{"formula": "freestanding Hf0.5Zr0.5O2 membrane with (010) faces and 6 cation layers, derived from the polar oIII polymorph (Pca2_1)", "case": "polar axis [001], Hf planes alternating with Zr planes, NH-for-O substitution at a coverage of 1 per 27 Å² on each surface", "xc": "r2SCAN+rVV10", "remark": "not checked against measurements; sensitive to the arrangement of H", "effective coordination number in cation layer 1, counted from the surface with the higher vacuum level": 5.1, "effective coordination number in cation layer 2, counted from the surface with the higher vacuum level": 6.1, "effective coordination number in cation layer 3, counted from the surface with the higher vacuum level": 6.8, "effective coordination number in cation layer 4, counted from the surface with the higher vacuum level": 6.8, "effective coordination number in cation layer 5, counted from the surface with the higher vacuum level": 6.0, "effective coordination number in cation layer 6, counted from the surface with the higher vacuum level": 5.0}
{"formula": "a free-standing (101) film of 6 cation layers cut from tetragonal (P42/nmc) ZrO2", "case": "indexed on a 3.6 × 3.6 × 5.2 Å cell, bare", "xc": "r2SCAN+rVV10", "remark": "not checked against measurements", "ECoN in cation layer 1 from the surface (mean of both sides)": 6.0, "ECoN in cation layer 2 from the surface (mean of both sides)": 6.9, "ECoN in cation layer 3 from the surface (mean of both sides)": 6.8}
{"formula": "freestanding HfO2 membrane with (011) faces and 4 cation layers, derived from the polar oIII polymorph (Pca2_1)", "case": "c as the polar axis, 1 O²⁻ taken from the negative surface and placed on the positive one per 1×2 cell of area 74 Å², polarity that of the as-cut slab", "xc": "r2SCAN+rVV10", "remark": "not checked against measurements; the film left that phase as it relaxed, and what it became depends on the search", "CN_eff (cation layer 1 from the polarization's positive face)": 5.7, "CN_eff (cation layer 2 from the polarization's positive face)": 6.2, "CN_eff (cation layer 3 from the polarization's positive face)": 6.1, "CN_eff (cation layer 4 from the polarization's positive face)": 5.1}